First-principles data

EAM (force field) run on WNi intermetallic [Cmcm] finished: volume = 14.0 Å³/atom
DFT-LDA run on K₂HgSiSe₄ [I4̄2m], under uniaxial strain of -2.4% in the [001] direction finished: volume = 24.7 Å³/atom
GGA-PBEsol run on LaPd₄In₂ intermetallic [I4/mmm] finished: volume = 18.7 Å³/atom
GGA-PBEsol run on Ni2CuGa3 [P-3m1] finished: volume = 12.2 Å³/atom